r²SCAN molecular dynamics run on F-modified Ge(100) (1.6 F atoms/nm² added to the clean p(2×2) buckled-dimer surface), recoil ejection of F from the surface, outermost F atom with 1 F-Ge bond to the surface, 5.173 eV recoil along the outward surface normal, 1.28 nm² cell, 0 K, single trajectory finished: magnetic moment from the spin density inside the F's atomic spheres at a simulation time of 7.8 fs = 0.00 μ_B, magnetic moment from the spin density inside the F's atomic spheres at a simulation time of 17.3 fs = 0.00 μ_B, magnetic moment from the spin density inside the F's atomic spheres at a simulation time of 27.1 fs = 0.34 μ_B, magnetic moment from the spin density inside the F's atomic spheres at a simulation time of 41.23 fs = 0.46 μ_B, magnetic moment from the spin density inside the F's atomic spheres at a simulation time of 57.56 fs = 0.51 μ_B